{"formula": "bare monoclinic HfO2(001)", "case": "surface O atom (bonded to 2 Hf, and to Si of the adsorbate; 0.3 Å above the adsorbate-free surface's top heavy atom) beside reacted SiCl4 (split into Cl3Si (on Hf and O) and Cl (on Hf)), coverage 0.95 per nm²", "xc": "r2SCAN+rVV10", "remark": "the surface is metastable, as it has a lower form; includes a rearrangement of the slab; other products may be lower", "minimum O–Hf bond length [Å]": 2.15, "maximum O–Hf bond length [Å]": 2.30, "length of the O-Si bond to the adsorbed species [Å]": 1.60}